Simulation summary

Cs2SH2Br4 (space group I4/mmm)
functional: r2SCAN meta-GGA
computed band gap: 0.68 eV

trigonal SnHf4S6Se4 (space group P3m1), at 0.5 GPa
functional: HSE06+D3
computed band gap: 1.26 eV

triclinic As2SO2 (space group P1)
functional: evGW@r2SCAN
computed band gap: 4.75 eV

orthorhombic magnesium platinum boride (Mg2Pt4B) (space group Cmmm), at 3 GPa
functional: SCAN
computed band gap: 0.00 eV